Computed values

crystal; case; method; remark; result
α-cristobalite SiO2(101) with 4.9 single silanols per nm²; "surface O atom (bonded to Si, and to Hf of the adsorbate; 0.4 Å below the adsorbate-free surface's top heavy atom) beside the adsorbed product of the step O-Hf(NEtMe)3* + H2O2 → O-Hf(NEtMe)2(OOH)* + HNEtMe (earlier: Hf(NEtMe)4 binds at O-H and loses NEtMe as HNEtMe), coverage 0.61 per nm²"; r2SCAN ΔSCF on r2SCAN+rVV10 geometries; "its lab check passed, but had no case like this; the product may have lower forms"; "oxygen 1s ionisation energy referred to the adsorbate-free surface's vacuum level after calibration against a single measured line 536.30 eV; O 1s core-level shift with respect to the substrate line -1.67 eV; O 1s XPS shift due to initial-state effects, measured from the substrate's own peak -1.03 eV; final-state relaxation term in BE(O 1s) − BE(substrate O 1s) -0.64 eV"
surface-hydroxylated m-HfO2(-111) (2.3 OH_t and 2.3 OH_br per nm²); "surface O atom (bonded to H and Hf, and to Si of the adsorbate; donating an H bond to O; 0.1 Å below the adsorbate-free surface's top heavy atom) beside intact adsorbed Si2Cl6, areal coverage of 0.76 per square nanometer"; HSE06 ΔSCF on r2SCAN+rVV10 geometries; "its lab check passed, but had no case like this; partly dissociated, with a bond stretched by over 18%; at best metastable, as a reacted form is lower"; "oxygen 1s ionisation energy referred to the adsorbate-free surface's vacuum level after calibration against a single measured line 536.85 eV; O 1s core-level shift with respect to the substrate line 1.65 eV"